Calculated properties

[hybrid DFT (HSE06)] HfO2 (hafnium oxide) (Pca2_1), Si_Hf–H_i, charge 0, spin 1/2, about C1 symmetry, nucleus: Hf with 7 O at 2.09 to 2.28 Å, 3.29 Å from the atom with the most spin (remark: this charge is never the stable one; the electron may be partly the host's own; the isotropic part lacks core polarization): principal ¹⁷⁷Hf hyperfine value (smallest in size) = 6.40 MHz, principal ¹⁷⁷Hf hyperfine value (middle in size) = 6.51 MHz, principal ¹⁷⁷Hf hyperfine value (largest in size) = 8.33 MHz
[hybrid DFT (HSE06)] ordered Hf0.5Zr0.5O2 (Pc), Sc_Hf–H_i, polar orthorhombic phase, Hf and Zr in alternate (001) planes, charge +1, spin 1/2, about C1 symmetry, nucleus: Hf with 7 O at 2.02 to 2.26 Å, 2.26 Å from the atom with the most spin (remark: the isotropic part lacks core polarization): principal ¹⁷⁷Hf hyperfine value (smallest in size) = -13.7 MHz, principal ¹⁷⁷Hf hyperfine value (middle in size) = -14.8 MHz, principal ¹⁷⁷Hf hyperfine value (largest in size) = -16.1 MHz